First-principles data

1. amorphous InGaZnO4, O atom (bonded to 1 In, 2 Ga and 1 Zn at 1.86 to 2.17 Å), melt-quench model no. 8, without defects: LAK on r2SCAN geometries (remark: such values missed their lab check; a learned potential made the glass) ¹⁷O C_Q 2.53 MHz